DFT results

HSE06 predicts that a carbon dangling bond (C on a top-layer Si site, with three C neighbors) near the interface between SiO₂ and the polar faces of 4H-SiC (model 4) (0.9 Å into the 4H-SiC from interface 1, the Si face, (0001), of 4H-SiC against SiO2, total charge +1, reaction: C-H → bare C + H in a nearby bond) (remark: one path at one site in one model; the bonds that change differ from those named; this method missed its lab check) has an energy of the final state relative to the neutral passivated site alone and a hole at the valence edge of 4H-SiC of 1.95 eV.